Calculated properties

GaZn$_{4}$La$_{2}$Si$_{3}$ (#115) / r²SCAN / ΔH$_{f}$ -0.50 eV per atom
Na$_{2}$LiMnCO$_{7}$P (#11) / r2SCAN+U / ΔH$_{f}$ -2.26 eV per atom
WSb$_{2}$O$_{6}$ (#41) / r²SCAN / ΔH$_{f}$ -1.81 eV per atom
NbRhO$_{4}$ (#12) / r²SCAN / ΔH$_{f}$ -2.03 eV per atom
Y4PtGe8 (Pmm2) / r²SCAN / ΔH$_{f}$ -0.71 eV per atom
Ti$_{4}$AlSe$_{4}$S$_{4}$ (#216) / r²SCAN / ΔH$_{f}$ -1.41 eV per atom
Cu$_{2}$GdLaO$_{4}$ (#164) / r²SCAN / ΔH$_{f}$ -2.48 eV per atom
Mo$_{2}$InRbO$_{8}$ (#164) / r²SCAN / ΔH$_{f}$ -2.14 eV per atom
ZrYLa$_{2}$O (#123) / r2SCAN+rVV10 / ΔH$_{f}$ -1.21 eV per atom
C$_{26}$H$_{22}$N$_{4}$O$_{6}$ (#2) / r2SCAN+rVV10 / ΔH$_{f}$ -0.19 eV per atom
β-LiIO$_{3}$ / r²SCAN / ΔH$_{f}$ -1.00 eV per atom; vs measured: LiIO3 (P63): formation enthalpy = -120.31 kcal/mol (298 K)
Fe$_{3}$GeN (#115) / r²SCAN / ΔH$_{f}$ 0.01 eV per atom
AuPdZr$_{4}$ (#123) / r²SCAN / ΔH$_{f}$ -0.47 eV per atom
Na2MoF8 (P1) / r²SCAN / ΔH$_{f}$ -2.82 eV per atom
Zn$_{9}$Ni$_{3}$Zr (#12) / r²SCAN / ΔH$_{f}$ -0.26 eV per atom
PbCa$_{2}$Cs$_{3}$F$_{9}$ (#164) / r²SCAN / ΔH$_{f}$ -3.39 eV per atom